{"formula": "zinc silicon nitride", "sg": "No. 160", "xc": "PBEsol on HSE06 bands with spin–orbit coupling", "basal-plane hole mobility at room temperature [cm² V⁻¹ s⁻¹]": 63.95, "300 K hole mobility along the crystallographic c axis [cm² V⁻¹ s⁻¹]": 10.16, "average μ_h in the strain plane at room temperature [cm² V⁻¹ s⁻¹]": 63.95, "hole drift mobility perpendicular to the plane of strain (T = 300 K) [cm² V⁻¹ s⁻¹]": 10.16}
{"formula": "Al₂N₃Sc", "sg": "No. 119", "xc": "PBEsol on HSE06 bands with spin–orbit coupling", "basal-plane hole mobility at room temperature [cm² V⁻¹ s⁻¹]": 18.57, "300 K hole mobility along the crystallographic c axis [cm² V⁻¹ s⁻¹]": 26.84, "hole mobility along the stress direction at room temperature [cm² V⁻¹ s⁻¹]": 18.57, "average μ_h normal to the stress axis at room temperature [cm² V⁻¹ s⁻¹]": 22.70}